Computed values

Hf(CH3O)(MeCp)2(CH3) adsorbed on Hf/N-terminated HfN(100) by rev-vdW-DF2 => smallest bond length between Hf of the adsorbate and N of the surface 2.25 angstrom, shortest hafnium-hafnium bond from adsorbate to surface 3.19 angstrom, smallest bond length between C of the adsorbate and Hf of the surface 2.38 angstrom, smallest bond length between H of the adsorbate and Hf of the surface 2.32 angstrom, smallest bond length between O of the adsorbate and Hf of the surface 2.14 angstrom, longest hafnium-carbon bond length in the adsorbate 2.79 angstrom